DFT results

1. intermetallic TaAu5 in P4/mmm, +1.5% uniaxial strain along [100]: OFR2 density of states within about 0.2 eV of the Fermi level 0.433 states/eV per atom, energy relative to the unstrained cell 1.212 meV/atom, uniaxial stress, positive in tension 1.577 GPa
2. intermetallic NbTa2Fe3 in P4/mmm: HSE06 density of states within about 0.2 eV of the Fermi level 0.525 states/eV per atom, spin polarisation near the Fermi level 34.53 %, largest spin moment on one atom 2.169 μB